* InAlTe3 (space group R3m), 2D slab, 2-layer slab: rVV10 electronic DOS in a window of about ±0.2 eV centered on the Fermi energy 0.397 states/eV per atom
* TiPd2 (space group I4/mmm): PBEsol electronic DOS in a window of about ±0.2 eV centered on the Fermi energy 0.681 states/eV per atom, mean Fermi speed 3.352 10⁵ m/s
* L12 Ni3Fe (space group Pm-3m): optPBE-vdW electronic DOS in a window of about ±0.2 eV centered on the Fermi energy 0.782 states/eV per atom, mean Fermi speed 2.777 10⁵ m/s, spin polarization near the Fermi level -61.31 %, maximum spin magnetic moment on a single atom 2.804 Bohr magnetons; vs measured: ordered moment 2.97 μB (Cu3Au type, for Fe, ordered, neutron diffraction)
* Ti2Sn (space group Cmcm): r2SCAN electronic DOS in a window of about ±0.2 eV centered on the Fermi energy 1.102 states/eV per atom
* Hf3Zn2In (space group P4/mmm): mBEEF electronic DOS in a window of about ±0.2 eV centered on the Fermi energy 0.783 states/eV per atom
* AuBi2As, film with its surfaces parallel to the (11-20) planes, about 10 Å thick, orientation given in the ordered crystal's axes, with copper in place of the outermost gold: vdW-DF3-opt1 (remark: doubtful) electronic DOS in a window of about ±0.2 eV centered on the Fermi energy 0.468 states/eV per atom
* (100) Ti8In surface (space group I4/mmm), 4.4-Å-thick slab: r2SCAN+D3(BJ)-ATM electronic DOS in a window of about ±0.2 eV centered on the Fermi energy 1.612 states/eV per atom
* Ag3In2Sn2 (space group C2/m): r2SCAN+SOC electronic DOS in a window of about ±0.2 eV centered on the Fermi energy 0.312 states/eV per atom
* BaCa3Pd, film with its surfaces parallel to the (10-10) planes, about 14 Å thick, orientation given in the ordered crystal's axes, with europium in place of the outermost barium: r2SCAN electronic DOS in a window of about ±0.2 eV centered on the Fermi energy 0.738 states/eV per atom, spin polarization near the Fermi level 14.39 %, maximum spin magnetic moment on a single atom 7.245 Bohr magnetons
* (110) MnFe2PdNi2 surface (space group P4mm), 7.4-Å-thick slab: r2SCAN electronic DOS in a window of about ±0.2 eV centered on the Fermi energy 0.641 states/eV per atom, spin polarization near the Fermi level -51.58 %, maximum spin magnetic moment on a single atom 4.184 Bohr magnetons
* (101) K2RuCl4Br2 surface (space group I4/mmm), 11.4-Å-thick slab: vdW-DF-C09 electronic DOS in a window of about ±0.2 eV centered on the Fermi energy 0.680 states/eV per atom, spin polarization near the Fermi level -99.90 %, maximum spin magnetic moment on a single atom 1.348 Bohr magnetons
* Ta2NbGe2 (space group P4/mbm): LDA electronic DOS in a window of about ±0.2 eV centered on the Fermi energy 0.574 states/eV per atom
* (110) Zr2Sn surface (space group I4/mmm), 13.1-Å-thick slab: WC electronic DOS in a window of about ±0.2 eV centered on the Fermi energy 1.266 states/eV per atom
* (101) NaPoSe2 surface (space group I4_1/amd), 10.7-Å-thick slab: r2SCAN+SOC electronic DOS in a window of about ±0.2 eV centered on the Fermi energy 0.202 states/eV per atom
* (110) MgIn2Ga surface (space group I-4m2), 4.4-Å-thick slab: PBEsol (remark: doubtful) electronic DOS in a window of about ±0.2 eV centered on the Fermi energy 0.483 states/eV per atom
* YSc2ZrSb2 (space group I4mm): HSE06 electronic DOS in a window of about ±0.2 eV centered on the Fermi energy 0.602 states/eV per atom
* (110) Ba8ZnGa2 surface (space group C2/m), 11.0-Å-thick slab: r2SCAN electronic DOS in a window of about ±0.2 eV centered on the Fermi energy 1.020 states/eV per atom
* Cu2Al5, film with its surfaces parallel to the (101) planes, thickness ≈ 8 Å: r2SCAN (remark: doubtful) electronic DOS in a window of about ±0.2 eV centered on the Fermi energy 0.330 states/eV per atom
* (010) Ti2CoNiSi2 surface (space group Pmc2_1), 6.9-Å-thick slab: r2SCAN+rVV10 electronic DOS in a window of about ±0.2 eV centered on the Fermi energy 0.826 states/eV per atom
* (010) LaCo2Ga5 surface (space group Immm), 13.7-Å-thick slab: PBEsol electronic DOS in a window of about ±0.2 eV centered on the Fermi energy 0.537 states/eV per atom
* (10-10) Ti3Mo3Al2 surface (space group R32), 8.1-Å-thick slab: r2SCAN electronic DOS in a window of about ±0.2 eV centered on the Fermi energy 0.928 states/eV per atom
* Co2Pt6Ni (space group Fmmm): PBEsol electronic DOS in a window of about ±0.2 eV centered on the Fermi energy 0.960 states/eV per atom, spin polarization near the Fermi level -44.81 %, modulus of rigidity (Hill average) 113.1 GPa, E_VRH 297.0 GPa, maximum spin magnetic moment on a single atom 2.028 Bohr magnetons, ν_VRH 0.313
* V3PtN (space group C2/m), (100) surface, 13.2 Å film: r2SCAN+SOC electronic DOS in a window of about ±0.2 eV centered on the Fermi energy 0.817 states/eV per atom
* CsKPt2O4 (space group Amm2), (010) surface, 5.1 Å film: HSE06 (remark: doubtful) electronic DOS in a window of about ±0.2 eV centered on the Fermi energy 0.404 states/eV per atom